Calculated properties

ωB97X-D3(BJ) run on gas-phase protolysis Si(CH3)3(N(CH3)2) + HI → SiI(CH3)3 + HN(CH3)2 finished: Si-I distance (new bond, first product) = 2.45 Å, Mayer bond order of the new Si-I bond in the first product = 1.06, charge on Si in the first product from Hirshfeld population analysis = 0.35 e, length of the newly formed H–N bond in the second product = 1.01 Å, MBO of the newly formed H–N bond in product 2 = 0.98
ωB97X-D3(BJ) run on transition state for the gas-phase ligand-exchange reaction NbI₅ + Si₂H₆ → NbHI₄ + SiH₃SiH₂I, via the spin-singlet route finished: distance between the Si and I atoms of the bond being made = 2.65 Å, MBO(Si···I) for the bond being formed = 0.69